Simulation summary

RPBE on r2SCAN geometries predicts that one impact of a neutral 15 eV Ar atom on bare silicon (100) with p(2×2) dimer buckling (normally incident on a substrate at 0 K, aimed 0.1 Å off the outermost silicon atom, along a line 0.10 Å from top-layer silicon and 1.82 Å from silicon 1.4 Å beneath the top, when the projectile experiences its largest force) (remark: not checked against measurements; one trajectory, not a mean) has a potential energy (relative to the slab at rest and the projectile far away) of 6.21 eV.
r2SCAN+rVV10 on r2SCAN geometries gives one impact of a neutral 5 eV Cl atom on monoclinic-phase HfO2(-111) without adsorbates (incident along the normal, aimed at a point 0.1 Å from the highest Hf atom, on a line that passes 1.69 Å from O at the top and 0.10 Å from Hf 0.9 Å below the top, slab at 0 K, at the moment of the greatest force on the projectile) (remark: not checked against measurements; one trajectory, not a mean) a potential energy (relative to the slab at rest and the projectile far away) of 3.82 eV.